r2SCAN run on Y6ZnSe5 [C2/m] (remark: metallic, and in good metals electrons carry most of the heat) finished: Pugh's ductility index (B/G) = 1.61, longitudinal sound velocity vL = 4.87 km/s, transverse acoustic velocity = 2.84 km/s, average sound velocity = 3.15 km/s, T_Debye = 324 K, minimum lattice thermal conductivity = 0.70 W/(m·K)
r2SCAN run on Ta3Nb4W4 [C2/m] (remark: metallic, and in good metals electrons carry most of the heat) finished: Pugh's ductility index (B/G) = 3.86, longitudinal sound velocity vL = 4.60 km/s, transverse acoustic velocity = 2.02 km/s, average sound velocity = 2.28 km/s, T_Debye = 263 K, minimum lattice thermal conductivity = 0.72 W/(m·K)
r2SCAN run on tetragonal KClF₄ [#140] finished: Pugh's ductility index (B/G) = 2.91, longitudinal sound velocity vL = 3.79 km/s, transverse acoustic velocity = 1.84 km/s, average sound velocity = 2.06 km/s, T_Debye = 241 K, minimum lattice thermal conductivity = 0.64 W/(m·K)
r2SCAN run on Cs2Ga2O(BO3)2 [P21/c] finished: Pugh's ductility index (B/G) = 2.06, longitudinal sound velocity vL = 3.71 km/s, transverse acoustic velocity = 2.02 km/s, average sound velocity = 2.25 km/s, T_Debye = 264 K, minimum lattice thermal conductivity = 0.67 W/(m·K)
r2SCAN+rVV10 run on monoclinic Ga₃AsSe₃ [#8] finished: Pugh's ductility index (B/G) = 1.61, longitudinal sound velocity vL = 4.08 km/s, transverse acoustic velocity = 2.38 km/s, average sound velocity = 2.64 km/s, T_Debye = 272 K, minimum lattice thermal conductivity = 0.59 W/(m·K)
r2SCAN run on Ta5VIr2 [P-4m2] (remark: metallic, and in good metals electrons carry most of the heat) finished: Pugh's ductility index (B/G) = 1.93, longitudinal sound velocity vL = 5.07 km/s, transverse acoustic velocity = 2.81 km/s, average sound velocity = 3.13 km/s, T_Debye = 366 K, minimum lattice thermal conductivity = 0.92 W/(m·K)
r2SCAN run on tetragonal Ti₂Fe₂Ir₂GaAl [#115] finished: Pugh's ductility index (B/G) = 1.70, longitudinal sound velocity vL = 6.17 km/s, transverse acoustic velocity = 3.54 km/s, average sound velocity = 3.94 km/s, T_Debye = 496 K, minimum lattice thermal conductivity = 1.3 W/(m·K)
r2SCAN+rVV10 run on trigonal SrMg₅Sb₄ [#164] finished: Pugh's ductility index (B/G) = 2.01, longitudinal sound velocity vL = 4.25 km/s, transverse acoustic velocity = 2.32 km/s, average sound velocity = 2.59 km/s, T_Debye = 254 K, minimum lattice thermal conductivity = 0.54 W/(m·K)
r2SCAN+U run on Ba3MnTi2O9 [P63mc] finished: Pugh's ductility index (B/G) = 1.60, longitudinal sound velocity vL = 6.36 km/s, transverse acoustic velocity = 3.72 km/s, average sound velocity = 4.12 km/s, T_Debye = 521 K, minimum lattice thermal conductivity = 1.4 W/(m·K)
r2SCAN run on hexagonal Ta₄GeB₂As [#187] (remark: metallic, and in good metals electrons carry most of the heat) finished: Pugh's ductility index (B/G) = 1.91, longitudinal sound velocity vL = 5.28 km/s, transverse acoustic velocity = 2.93 km/s, average sound velocity = 3.27 km/s, T_Debye = 397 K, minimum lattice thermal conductivity = 1.0 W/(m·K)
r2SCAN+U+rVV10 run on monoclinic NiF₃ [#12] finished: Pugh's ductility index (B/G) = 1.92, longitudinal sound velocity vL = 3.96 km/s, transverse acoustic velocity = 2.19 km/s, average sound velocity = 2.44 km/s, T_Debye = 322 K, minimum lattice thermal conductivity = 0.91 W/(m·K)
r2SCAN run on tetragonal Ru₂ZnAl₃ [#123] (remark: metallic, and in good metals electrons carry most of the heat) finished: Pugh's ductility index (B/G) = 1.71, longitudinal sound velocity vL = 6.58 km/s, transverse acoustic velocity = 3.77 km/s, average sound velocity = 4.19 km/s, T_Debye = 522 K, minimum lattice thermal conductivity = 1.4 W/(m·K)
r2SCAN run on orthorhombic SrMg₄Ag [#51] (remark: metallic, and in good metals electrons carry most of the heat) finished: Pugh's ductility index (B/G) = 1.76, longitudinal sound velocity vL = 4.46 km/s, transverse acoustic velocity = 2.54 km/s, average sound velocity = 2.82 km/s, T_Debye = 283 K, minimum lattice thermal conductivity = 0.60 W/(m·K)
r2SCAN run on tetragonal CrRh₃Zn₂ [#123] (remark: metallic, and in good metals electrons carry most of the heat) finished: Pugh's ductility index (B/G) = 2.49, longitudinal sound velocity vL = 5.49 km/s, transverse acoustic velocity = 2.80 km/s, average sound velocity = 3.14 km/s, T_Debye = 394 K, minimum lattice thermal conductivity = 1.1 W/(m·K)
r2SCAN run on hexagonal Hf₃Rh₂Au₃ [#189] (remark: metallic, and in good metals electrons carry most of the heat) finished: Pugh's ductility index (B/G) = 2.54, longitudinal sound velocity vL = 4.06 km/s, transverse acoustic velocity = 2.07 km/s, average sound velocity = 2.32 km/s, T_Debye = 263 K, minimum lattice thermal conductivity = 0.66 W/(m·K)
r2SCAN+U run on angelellite (Fe₄O₃(AsO₄)₂) finished: Pugh's ductility index (B/G) = 2.00, longitudinal sound velocity vL = 6.78 km/s, transverse acoustic velocity = 3.71 km/s, average sound velocity = 4.14 km/s, T_Debye = 550 K, minimum lattice thermal conductivity = 1.6 W/(m·K)
r2SCAN+rVV10 run on monoclinic Ga₂TeSe₂ [#9] finished: Pugh's ductility index (B/G) = 1.59, longitudinal sound velocity vL = 3.38 km/s, transverse acoustic velocity = 1.98 km/s, average sound velocity = 2.19 km/s, T_Debye = 217 K, minimum lattice thermal conductivity = 0.45 W/(m·K)
r2SCAN run on tetragonal La₂MgPd₃Zn₄ [#115] (remark: metallic, and in good metals electrons carry most of the heat) finished: Pugh's ductility index (B/G) = 3.55, longitudinal sound velocity vL = 3.95 km/s, transverse acoustic velocity = 1.79 km/s, average sound velocity = 2.02 km/s, T_Debye = 222 K, minimum lattice thermal conductivity = 0.57 W/(m·K)
r2SCAN+U run on rhombohedral CrWF₆ [#148] finished: Pugh's ductility index (B/G) = 1.28, longitudinal sound velocity vL = 3.44 km/s, transverse acoustic velocity = 2.13 km/s, average sound velocity = 2.35 km/s, T_Debye = 298 K, minimum lattice thermal conductivity = 0.78 W/(m·K)
r2SCAN run on orthorhombic Sc₃MgC₄ [#71] (remark: metallic, and in good metals electrons carry most of the heat) finished: Pugh's ductility index (B/G) = 1.28, longitudinal sound velocity vL = 9.18 km/s, transverse acoustic velocity = 5.68 km/s, average sound velocity = 6.27 km/s, T_Debye = 812 K, minimum lattice thermal conductivity = 2.2 W/(m·K)
r2SCAN run on monoclinic La₈CuIn₂ [#12] (remark: metallic, and in good metals electrons carry most of the heat) finished: Pugh's ductility index (B/G) = 2.54, longitudinal sound velocity vL = 2.96 km/s, transverse acoustic velocity = 1.51 km/s, average sound velocity = 1.69 km/s, T_Debye = 159 K, minimum lattice thermal conductivity = 0.33 W/(m·K)
r2SCAN run on tetragonal Ca₃BN₃ [#123] finished: Pugh's ductility index (B/G) = 2.87, longitudinal sound velocity vL = 6.75 km/s, transverse acoustic velocity = 3.29 km/s, average sound velocity = 3.70 km/s, T_Debye = 451 K, minimum lattice thermal conductivity = 1.2 W/(m·K)
r2SCAN run on tetragonal Ca₅Zn₃ [#123] (remark: metallic, and in good metals electrons carry most of the heat) finished: Pugh's ductility index (B/G) = 1.47, longitudinal sound velocity vL = 4.33 km/s, transverse acoustic velocity = 2.59 km/s, average sound velocity = 2.87 km/s, T_Debye = 278 K, minimum lattice thermal conductivity = 0.56 W/(m·K)
r2SCAN run on tetragonal Hf₂ZrPd₉ [#123] (remark: metallic, and in good metals electrons carry most of the heat) finished: Pugh's ductility index (B/G) = 2.26, longitudinal sound velocity vL = 5.00 km/s, transverse acoustic velocity = 2.64 km/s, average sound velocity = 2.95 km/s, T_Debye = 350 K, minimum lattice thermal conductivity = 0.91 W/(m·K)